Calculated properties

r2SCAN+U predicts that monoclinic cobalt manganese oxide (CoMn3O8) in Pm has a net magnetic moment μ of 0.00 μB per atom.

r2SCAN+D4 predicts that trigonal Ge2Te in P-3m1 has a net magnetic moment μ of 0.00 μB per atom.

DFT (PBE) gives orthorhombic Zr2ZnGa7 intermetallic in Pmmm a net magnetic moment μ of 0.00 μB per atom.

r2SCAN meta-GGA predicts that EuMg2Si2 in P4/mmm has a net magnetic moment μ of 0.00 μB per atom.

r2SCAN meta-GGA gives Sc2Au2In in P42/mnm a net magnetic moment μ of 0.00 μB per atom.

DFT (PBE) predicts that vacancy-ordered double perovskite rubidium hexabromostannate(IV) in Fm-3m has a net magnetic moment μ of 0.00 μB per atom.

r2SCAN+rVV10 predicts that MnCu3As in P4/nmm has a net magnetic moment μ of 0.00 μB per atom.

r2SCAN meta-GGA gives hexagonal titanium tantalum gallium carbide (TiTaGaC) in P6_3mc a net magnetic moment μ of 0.00 μB per atom.